{"formula": "NaCaP", "sg": "F-43m", "xc": "RPA@r²SCAN", "formation enthalpy [eV atom⁻¹]": -0.96}
{"formula": "SrZn2GaSi", "sg": "I4mm", "xc": "MS0", "formation enthalpy [eV atom⁻¹]": -0.30}